DFT results

## SnGe5Se12 [C2]
r2SCAN results
electron effective mass m*: 1.21 m_0

## HfZrCSb [P-3m1]
PBEsol results
volume per atom: 17.2 Å3/atom

## Cu3AsTe4 [I-42m], Bi substituting for As, 1 in 4
PET-OMAD-S (machine-learned potential) results
energy of substitution: -0.17 eV

## GaSc3, (10-10) thin film, around 11 Å in thickness
r2SCAN results
electronic density of states near the Fermi level (within about 0.2 eV): 1.417 states/eV per atom

## Ga2CuTe4 [I-42m, tetragonal], neutral H_i, 35-site supercell, all Δμ = 0 relative to the elemental phases
N12 results
remark: doubtful: it includes the strain energy of another functional's geometry
ΔEf: 0.41 eV

## V2TiSe6, Bi_V in a sheet, 1 out of 6
TM results
electronic density of states near the Fermi level (within about 0.4 eV): 0.463 states/eV per atom
spin polarisation in the vicinity of the Fermi level: 18.57 %
total magnetization of the cell: 5.308 μ_B
largest atomic spin magnetic moment: 1.305 μ_B

## Cd4As3P5 [P1]
HSE06 results
volume per atom: 25.0 Å3/atom

## SrCF [C2/m], (010) surface, 4.1 Å film
HSEsol results
theoretical lowest direct bandgap: 4.772 eV

## K3LaF6 [C2/m], (010) surface, 13.3 Å film
HISS+SOC results
ionization energy: 9.47 eV

## Mg2CdZnO4 [I-42m]
r2SCAN+D3(BJ)-ATM results
hole effective mass (harmonic mean over directions): 0.852 m_0

## CrSrBaO4(110) [P2_1/m, monoclinic], thickness t = 8.0 Å
PBEsol results
ionization energy: 2.10 eV

## Ni3Pt2RuCo [Imm2, orthorhombic]
r2SCAN results
heat of formation: 0.01 eV atom⁻¹

## PtTa2 [I4/mcm, tetragonal], Hf_Ta, 1 out of 16
r2SCAN results
unit-cell parameter a: 6.407 Å
c: 5.177 Å
doped-site bond distance d_avg, averaged over the 15 nearest neighbours: 3.135 Å
relative change in volume per atom: 0.613 %

## RuMo(100) [C2, monoclinic], thickness t = 7.0 Å
r2SCAN results
surface energy γ: 2.84 J/m2

## Ag5La [P6/mmm, hexagonal], Pt_Ag (6-fold site), 1 out of 30
TM results
remark: doubtful: it includes the strain energy of another functional's geometry
energy of substitution: -0.96 eV

## BaSrNCl [R3m], neutral Ba vacancy, 28-atom cell
r2SCAN results
total magnetization of the cell: 2 μ_B
largest atomic spin magnetic moment: 0.595 μ_B

## Pt2In3 [P-3m1]
rev-vdW-DF2 results
electronic density of states near the Fermi level (within about 0.4 eV): 0.264 states/eV per atom

## TaRh3 [P63/mmc], (0001) surface, 13.3 Å film
r2SCAN+D3(BJ) results
electronic density of states near the Fermi level (within about 0.2 eV): 0.831 states/eV per atom

## AlInAsSb(11-20) [P3m1, trigonal], thickness t = 10.8 Å
SCAN results
ionization energy: 4.96 eV

## Ru3Cr(001) [Pmmn, orthorhombic], thickness t = 9.2 Å
r2SCAN results
WF: 4.64 eV

## VHf2C3(110) [I4/mmm, tetragonal], thickness t = 4.5 Å
HSE06 results
remark: doubtful: it includes the strain energy of another functional's geometry
surface energy γ: 1.58 J/m2

## CdZn2CuMg3Si2 [Amm2, orthorhombic]
r2SCAN results
electronic density of states near the Fermi level (within about 0.4 eV): 0.296 states/eV per atom

## PdYBC(100) [P4/nmm, tetragonal], thickness t = 5.6 Å
BEEF-vdW results
electronic density of states near the Fermi level (within about 0.2 eV): 0.368 states/eV per atom

## Cu3Ag2, (101) thin film, around 8 Å in thickness
HSE12 results
electronic density of states near the Fermi level (within about 0.2 eV): 0.250 states/eV per atom